{"formula": "HgCdTeS", "sg": "I212121, No. 24", "xc": "r2SCAN+rVV10", "magnetic moment [μB/atom]": 0.00}